SrY3In2 (Pmc21), (110) surface, 14.0 Å film / optPBE-vdW (remark: doubtful: it includes the strain energy of another functional's geometry) / E$_{surf}$: 1.01 J m-2
monoclinic AlLaZn(110) slab (#12), 7.9-Å-thick slab / DFT-PBEsol / E$_{surf}$: 1.43 J m-2
orthorhombic Sb$_{4}$Se$_{3}$Te$_{3}$(010) slab (#71), 9.1-Å-thick slab / DFT-HSE06 (remark: doubtful: it includes the strain energy of another functional's geometry) / E$_{surf}$: 0.10 J m-2
rhombohedral CaLaPTe(11-20) slab (#160), 19.5-Å-thick slab / DFT (LDA) (remark: doubtful: it includes the strain energy of another functional's geometry) / E$_{surf}$: 1.04 J m-2
tetragonal CaCr$_{2}$O$_{8}$Sr(100) slab (#119), 11.1-Å-thick slab / PBEsol+U (remark: doubtful: it includes the strain energy of another functional's geometry) / E$_{surf}$: 0.32 J m-2
NbTi2C3 (P-3m1), (10-10) surface, 10.7 Å film / HSE12 (remark: doubtful: it includes the strain energy of another functional's geometry) / E$_{surf}$: 3.98 J m-2
tetragonal Ir$_{2}$La$_{2}$P$_{3}$Pt$_{2}$(100) slab (#119), 4.1-Å-thick slab / SOGGA (remark: doubtful: it includes the strain energy of another functional's geometry) / E$_{surf}$: 1.70 J m-2
rhombohedral GaIn$_{4}$Se$_{2}$Te$_{3}$(11-20) slab (#166), 6.3-Å-thick slab / DFT-r2SCAN (remark: doubtful: the cell's symmetry or starting geometry may have kept it from a lower structure) / E$_{surf}$: 0.28 J m-2
orthorhombic AlIn$_{4}$PSb$_{4}$(100) slab (#44), 8.9-Å-thick slab / r2SCAN+SOC (remark: doubtful: it includes the strain energy of another functional's geometry) / E$_{surf}$: 0.44 J m-2
orthorhombic SiTi$_{2}$Zn$_{5}$(100) slab (#55), 8.2-Å-thick slab / DFT-HSE06 (remark: doubtful: it includes the strain energy of another functional's geometry) / E$_{surf}$: 1.91 J m-2
tetragonal As$_{2}$Ni$_{4}$Y(001) slab (#136), 5.6-Å-thick slab / SOGGA (remark: doubtful: it includes the strain energy of another functional's geometry) / E$_{surf}$: 1.91 J m-2
trigonal SSe$_{2}$Sr$_{3}$(11-20) slab (#164), 10.8-Å-thick slab / PET-OMat-S+D3(BJ) (machine-learned potential) / E$_{surf}$: 0.95 J m-2
monoclinic GdO$_{2}$(010) slab (#12), 3.9-Å-thick slab / DFT-PBEsol / E$_{surf}$: 1.11 J m-2
monoclinic In$_{2}$Sc$_{3}$Se$_{6}$(010) slab (#12), 17.3-Å-thick slab / DFT-r2SCAN / E$_{surf}$: 0.74 J m-2
Sc4Au2CuGa (R-3m), (11-20) surface, 4.7 Å film / DFT-PBEsol / E$_{surf}$: 1.30 J m-2
Ni3Cu4 (C2/m), (001) surface, 15.6 Å film / EAM (force field) / E$_{surf}$: 1.77 J m-2